DFT results

With DSH, we obtain for In2Sb2S3Se3 [R3m, rhombohedral] (+2% biaxial strain in the (0001) plane, other dimensions held) a theoretical lowest direct bandgap of 1.518 eV.
Calculations on hafnium molybdenum silicide (HfMoSi) [P-62m, hexagonal] (on the lattice of TaMoSi) with AM05 yield a mean density of states in a window of roughly ±0.2 eV centred on EF of 0.889 states/eV per atom.